Computed values

- Zn2TiGeN4 (space group Pc), gap: HSE06, wavelength: 589, thickness: 500: r2SCAN with independent particles and HSE06's gap, at 589 nm refractive index at 589 nm (for photon energies below the direct gap) 2.50, optical birefringence at λ = 589 nm (provided ħω is below the direct bandgap) 0.048